r2SCAN ΔSCF run on orthorhombic Si₂N₂O (disilicon dinitride oxide) (Cmc2₁, no. 36), substitutional P impurity at the Si site complexed with a substitutional P impurity at the Si site, charge 0, atom: N with 1 P at 1.53 Å and 1 Si at 1.66 Å, 1.5 Å from the defect (remark: such values missed their lab check) finished: N 1s core-level shift relative to the perfect crystal = -1.33 eV, initial-state contribution to the N 1s core-level shift relative to the perfect crystal = -1.32 eV, screening contribution to the N 1s binding-energy shift with respect to the pristine crystal = -0.01 eV
r²SCAN run on single Ni interstitial in silicon-rich amorphous SiN:H with 13% H content, net charge 0, mean of the cells (remark: not checked against measurements; the glass is a bond-switching model) finished: E_m (10 Å, from lowest-energy site) = 2.14 eV
RPBE on rescaled r2SCAN geometries run on additional F atom in a-TaC, single cell, lowest-energy site, Ta neighbors at 2.12, 2.15 and 2.63 Å, no ZPE (remark: not checked against measurements; the glass itself settled at a site, which makes this unsure; a most stable site has a host atom moved to another place, and a lower one may have been missed; a learned potential made the glass) finished: solution energy E_s per dissolved atom at the energetically preferred site, from F₂ gas = -3.83 eV
r²SCAN run on amorphous-phase InGaZnO₄, In atom (bonded to 6 O; 2.66 Å from the defect) at interstitial H (charge +1; as a hydroxyl; nearest metals Zn at 2.6 Å, In at 2.6 Å, Ga at 2.6 Å, In at 2.7 Å and Zn at 2.8 Å) (remark: not checked against measurements; a learned potential made the glass; includes a lasting rearrangement of the glass; without the cell's charged background, about 0.2 eV higher per unit of positive charge; with the core hole its sign may differ) finished: ΔE_B(In 1s, initial state) with respect to the pristine-film In average = -0.35 eV, ΔE_B(In 1s, initial state) with respect to the same site in the defect-free cell = -0.07 eV
RPBE//r2SCAN+rVV10 run on initially bare Ag(111), after adsorbing 6.9 H per nm², removal of one surface atom as AgH(g), 0.86 nm² cell (remark: not checked against measurements; an upper bound) finished: ΔE_rem (minimum over sites found, any ligands supplied by the surface) = 1.80 eV
r2SCAN+rVV10 run on Ni at the coincidence interface of Mo(110) with two sheets of graphene, substituting on the most compressed Mo site, one solute atom per 1.12 nm², matched at 16:22 surface cells, rotated by 6.2°, graphene strained by -0.1% and -2.6% (remark: not checked against measurements; an idealized interface, with no sites tried inside the graphene) finished: segregation energy ΔE_seg from a bulk Mo substitutional site (negative if bound) = -0.98 eV
r²SCAN run on amorphous In-Ga-Zn oxide (In:Ga:Zn = 5:1:6), Zn atom (neighbours O at 1.98, 1.99 and 2.04 Å; H at 1.72 Å; nearest metal Zn at 2.95 Å; 1.72 Å from the defect) at an O vacancy holding one H (charge 0; as H on metal; the missing O was bonded to 1 In, 1 Ga and 2 Zn; nearest metals Ga at 1.6 Å, In at 2.0 Å, Zn at 2.6 Å, Zn at 2.7 Å and Zn at 2.7 Å) (remark: a learned potential made the glass; it may ionize in a larger cell; this form is never the stable one in HSE06) finished: s-channel spin population in the atom's projector augmented-wave sphere = 0.007 electrons, p-projected spin density integrated over the atomic PAW sphere = 0.010 electrons, d-orbital spin population in the atom's PAW sphere = 0.005 electrons
RPBE on r2SCAN geometries run on bare α-quartz SiO₂(0001) surface, its dangling bonds closed by Si–O–Si bridges, with HF added (4.9 per nm²), recoil ejection of SiF2 from the surface, T = 0 K, supercell area 1.44 nm², outward normal recoil of the whole SiF₂ species, with its Si atom 1.34 Å deeper than the topmost atom and 2 Si–O bonds to the surface (remark: not checked against measurements) finished: E_removal (neutral SiF₂ to infinite separation, unrelaxed) = 9.20 eV
PBEsol run on pristine Ru(0001), band of the C-H stretch of CH3 bonded to N (the 6th highest in wavenumber of 7 such; 4 modes per cell) at the reacting site after the step Ta(NMe2)5 → Ta(NMe2)4* + NMe2*, supercell cross-section 1.0 nm² (remark: another conformer than in r2SCAN+rVV10; the product may have lower forms) finished: average length of the bonds undergoing the stretching vibration = 1.133 Å
ωB97M-V//r2SCAN+rVV10 run on W(CO)₆ on pristine rutile-type SnO₂(110), coverage 0.78 × 10¹⁴ cm⁻², molecular state (remark: not checked against measurements; depends on the slab's thickness) finished: adsorption energy, defined as E(adsorbate/surface) − E(surface) − E(free adsorbate) = -1.27 eV
HSE06 on r2SCAN geometries run on amorphous In-Ga-Zn oxide (In:Ga:Zn = 1:2:1), O atom (bonded to 1 In and 2 Ga; 3.23 Å from the defect) at interstitial H (charge +1; as a hydroxyl; nearest metals Zn at 2.4 Å, Ga at 2.5 Å, In at 2.7 Å, Zn at 2.8 Å and Zn at 2.9 Å) (remark: such values missed their lab check; a learned potential made the glass) finished: ¹⁷O QCC (C_Q) = 5.06 MHz
r2SCAN+rVV10 on rev-vdW-DF2 geometries run on bare RuAl(110), ordered monolayer of the sulfonic acid C10H5F17O3S (R-SO3H → RSO3* + ½ H2, R = 1H,1H,2H,2H-perfluorodecyl) (remark: not checked against measurements; r2SCAN+rVV10's magnetism here may be an artefact; a small difference, which magnifies errors) finished: reaction energy ΔE_r per molecule inserted into the monolayer (from 2.28 to 2.66 molecules/nm², negative if downhill) = -3.4 eV, reaction energy ΔE_r per molecule inserted into the monolayer (from 2.66 to 3.19 molecules/nm², negative if downhill) = -2.8 eV
r2SCAN-D4//ωB97X-D3(BJ) run on gas-phase dissociative electron attachment e⁻ + P(NH2)(OtBu)2 → P(OtBu)2⁻ + NH2 (remark: not checked against measurements) finished: thermochemical threshold at 0 K = 2.82 eV
B3LYP-D4/C-PCM run on the first intermediate in the aqueous cleavage of the Si-N bond of Si(NHSiH3)(NH2)2-NHSiH3 (a cluster model of silicon nitride) by HF with H3PO4, 3 further explicit waters, etchant at 1 mol/L, its parts already together, associative path; at this point: adduct finished: r(Si–N_leaving) = 1.743 Å, new Si–F bond length = 1.716 Å, angle θ between the newly formed bond and the bond to the leaving group (LG) = 91 °
r²SCAN run on orthorhombic NiAl₃ (nickel trialuminide) (Pnma, no. 62), cementite-type structure, axes c < a < b, in shear on (110) along [001], other stresses relaxed finished: small-strain shear modulus = 85 GPa
PBEsol on r2SCAN geometries run on monoclinic HfO2(010) between TiN(001) electrodes with 7.5 more O per nm², Al on Ti's site (in the electrode's outer plane; nearest its centre are Al at 0.0 Å, O at 1.8 Å and N at 2.1 Å) in a stack (remark: atoms' shifts narrowly missed their lab check; one small model of the interface) finished: defect-induced Ti 2p BE shift in the initial-state approximation (one atom, 2.9 Å from the defect center) = 0.04 eV, defect-induced O 1s BE shift in the initial-state approximation (one atom, 3.0 Å from the defect center) = 0.01 eV, average initial-state Ti 2p BE shift due to the defect for the 2 atoms in the lower-valued of 2 groups 3.1 Å from its center = -0.03 eV, defect-induced Ti 2p BE shift without final-state effects (one atom 3.1 Å from the defect center, higher signed value of the 2 site types there) = 0.01 eV, change in Ti 2p binding energy on introducing the defect (initial-state model, 4-atom average at 3.2 Å from the defect centre) = 0.01 eV, defect-induced O 1s BE shift in the initial-state approximation (one atom, 3.2 Å from the defect center) = 0.00 eV
transition-state theory with Eckart tunneling on ωB97M-V//ωB97X-D3(BJ) run on protolysis reaction MoI₄(g) + (CH₃)₃CNH₂(g) → Mo((CH₃)₃CNH)I3(g) + HI(g) (remark: this method missed its lab check on rates) finished: log10(k_∞/cm³ molecule⁻¹ s⁻¹) at 100 °C = -21.0, log10(k_∞/cm³ molecule⁻¹ s⁻¹) at 200 °C = -19.8, log10(k_∞/cm³ molecule⁻¹ s⁻¹) at 300 °C = -18.9, log10(k_∞/cm³ molecule⁻¹ s⁻¹) at 400 °C = -18.3
r2SCAN+rVV10 run on hydroxylated wurtzite ZnO(0001), with 5.6 bridging OH per nm², reaction O-H* + BCl3 → O-BCl2* + HCl (first ligand exchange), slab area 1.08 nm² per cell (remark: other bonds change too; the polar slab has an unscreened field) finished: zero-point vibrational energy (ZPVE) correction to the energy of reaction, from separated reactants to separated products = -0.09 eV
RPBE on r2SCAN geometries run on hexagonal Ti₂AlC (P6₃/mmc, no. 194), vacancy-assisted Nb migration, on the Al sublattice, in a pair with one Al vacancy (remark: not checked against measurements; an upper bound; activation energies built on it missed their lab check) finished: in-plane migration barrier, (001) plane = 0.65 eV, highest saddle-point energy for solute jumps, relative to the most stable solute–vacancy pair = 0.61 eV
DD-RSH-CAM run on cubic MgZn₇Se₈ (F4̄3m, no. 216), Cu interstitial defect, alloy with ordered site occupancies finished: closest copper–selenium distance, charge state +1 = 2.45 Å
HSE06 run on polar orthorhombic (space group No. 29) Hf₀.₅Zr₀.₅O₂ co-substituted with Gd (6.25% of cation sites) and Ge (3.12% of cation sites) plus compensating O-site vacancies (1.56% of O sites), 0 GPa, Zr₁₅Hf₁₄Gd₂GeO₆₃ quasirandom supercell, single configuration, single domain, 1-axis on the long axis, 3-axis on the polarization vector as defined from cubic fluorite (remark: not checked against measurements; functionals disagree widely) finished: piezoelectric modulus e33 = -0.80 C/m2
LAK on r2SCAN geometries run on amorphous Ga-Zn mixed oxide with a molar Ga-to-Zn ratio of 1:2, O atom (bonded to 4 Zn; 3.85 Å from the defect) at interstitial H (charge -1; as a hydroxyl; nearest metals Zn at 2.5 Å, Ga at 2.5 Å, Zn at 2.6 Å, Zn at 2.7 Å and Zn at 3.0 Å) (remark: such values missed their lab check; a learned potential made the glass; metals trap two of the electrons, and in HSE06 such forms are almost never as stable as charge +1; includes a lasting rearrangement of the glass) finished: ¹⁷O QCC (C_Q) = -1.47 MHz
RPBE//rev-vdW-DF2 run on reaction Pt(CH3)3(Cp)* → Pt(CH3)3* + (Cp)* on Si-terminated PtSi(011) (axes b < a < c) precovered with 5.7 Cl per nm², cell cross-section 1.58 nm^2 (remark: the surface itself rearranges; the layer rearranges into a higher form than its reference, and a lower one may exist; the clean surface's value is doubtful; DFT didn't follow the whole path; it binds differently on the clean surface) finished: transition-state energy relative to that on the clean surface, both referenced to the gas phase = 1.46 eV
r2SCAN on r2SCAN+rVV10 geometries run on clean β-Si₃N₄(0001) slab, F atom (in CHF; bonded to C) of reacted CHF3 (split into CHF (on N) and 2 × F (on Si)), coverage 0.67 × 10¹⁴ cm⁻² (remark: the surface is metastable, as it has a lower form; other products may be lower) finished: net Bader charge of the fluorine atom in the ground state = -0.65 e
rev-vdW-DF2//r2SCAN+rVV10 run on bulk CuBr (F-43m), etch reaction CuBr(s) + CO(g) → CuBr(CO)(g) (remark: only r2SCAN+rVV10 has a lab check's verdict) finished: overall reaction energy, normalised to the number of atoms removed = 0.15 eV
ωB97X-D3(BJ) run on ligand-exchange pathway from HfHF₃ + BH₃ to HfH₂F₂ + BH₂F in the gas phase finished: newly formed Hf–H bond distance in product 1 = 1.85 Å, first-product Mayer bond order for the newly created Hf–H bond = 0.97, net atomic charge of Hf in the first product by Hirshfeld partitioning = 0.87 e, length of the newly formed B–F bond in the second product = 1.32 Å, Mayer bond order of the second product's new boron–fluorine bond = 1.21, B Hirshfeld charge (product 2) = 0.26 e
HISS run on 4H-carborundum, substitutional Sc impurity at the Si site complexed with a substitutional Sc impurity at the Si site, kk configuration on Si sites, total magnetic moment 1 μ_B for q = -1 and 0 μ_B for q = -2 (remark: the pair isn't bound at some charges; such values missed their lab check) finished: relaxation energy in charge state -1, from the equilibrium geometry of charge state -2 = 0.42 eV, mean number of phonons emitted (Huang–Rhys factor) on relaxing in charge state -1 from the charge -2 geometry = 6.2, ħΩ (charge -1, -1/-2 configuration coordinate) = 60 meV, relaxation energy in charge state -2, from the equilibrium geometry of charge state -1 = 0.44 eV, mean number of phonons emitted (Huang–Rhys factor) on relaxing in charge state -2 from the charge -1 geometry = 6.3, ħΩ (charge -2, -1/-2 configuration coordinate) = 62 meV
HSE06 on r2SCAN geometries run on amorphous Ga-Zn mixed oxide with a molar Ga-to-Zn ratio of 1:1, Ga atom (bonded to 4 O; 3.09 Å from the defect) at an O vacancy with one H 4.0 Å away (charge -1; as H on metal; the missing O was bonded to 2 Ga and 2 Zn; the metals nearest to the vacant site are Ga at 1.3 Å, Zn at 1.8 Å, Zn at 2.1 Å, Zn at 3.2 Å and Zn at 3.4 Å) (remark: such values missed their lab check; a learned potential made the glass; metals trap two of the electrons) finished: gallium-71 quadrupolar coupling C_Q = -14.6 MHz
harmonic transition-state theory on RPBE//rev-vdW-DF2 run on breakup of surface-bound CH₃OH into adsorbed CH₃ and OH fragments on the (321) face of molybdenum already carrying 9.0 CO per square nanometer, cell cross-section 1.11 nm^2 (remark: the layer has a lower arrangement that the search missed; the search may have missed a lower arrangement of the layer; the barrier may be too low, as DFT didn't follow the whole path) finished: log10(k_1/s⁻¹), forward step, T = 200 °C = -1.2, log10(k_1/s⁻¹), forward step, T = 300 °C = 1.4, log10(k_1/s⁻¹), forward step, T = 400 °C = 3.3, log10(s_r) at 300 °C, with s_r the reactive sticking coefficient without blocking by the layer = -13.8
RPBE//rev-vdW-DF2 run on reaction Co(iPr-dad)2* → Co(CH3CH(CH3)NCHCNCH(CH3)CH3)(iPr-dad)* + H* on Si-terminated CoSi2(111) precovered with 6.1 Co per nm², 1.49 nm² cell, iPr-dad: 1,4-diisopropyl-1,4-diazabutadiene (remark: the reactant is unbound in this method, so this means little) finished: activation energy (E_a) relative to the adsorbed reactant state = 0.23 eV
PW6B95-D3(BJ)//ωB97X-D3(BJ) run on gas-phase reaction B(CH₃)₂(OCH₃) + CH₃OH → B(CH₃)(OCH₃)₂ + CH₄ finished: reaction enthalpy ΔH_r (298 K) = -139.3 kJ mol⁻¹
r2SCAN+rVV10 run on isolated slab with 8 metal-atom layers built from bulk P42/nmc Hf₀.₅Zr₀.₅O₂ in the (100) orientation, cations ordered in alternating Hf and Zr planes, 3 NH₃ added to each face of the 37 Å² surface cell, Miller indices for a 3.6 × 3.6 × 5.2 Å cell (remark: not checked against measurements; some molecules are loosely bound and turn easily; sensitive to the arrangement of H; the k-mesh can miss a band edge) finished: two-surface average ionization energy (IE) = 4.89 eV, electron affinity χ (two-surface average) = 0.84 eV, theoretical energy band gap (counting any surface states) = 4.05 eV